When ordered Mg0.5Cd0.25Zn0.25S (Cm) is calculated with r²SCAN+D3(BJ)-ATM, the mean electron mass is 0.23 m_e.
When Ti2NbMoN4 (P-6m2) is calculated with PET-OMAD-S (machine-learned potential), the lowest optical phonon at the zone centre (negative if imaginary) is 124.5 cm⁻¹.
We ran DFT (PBEsol) on In5GaAs6 (P31m) and found that its shear modulus (Hill average) is 27.32 GPa, its Young's modulus (Hill average) is 70.72 GPa, its highest zone-centre vibration of the computed cell is 240.0 cm⁻¹, its energy of mixing from InAs and GaAs in the P63mc structure is 4.956 meV/atom, its Poisson's ratio (Hill average) is 0.294 and its Vickers hardness (empirical estimate) is 4.125 GPa.
We ran DFT (r2SCAN) on BaSrCdAs2 (Cmc21) and found that its volume is 30.6 Å³/atom.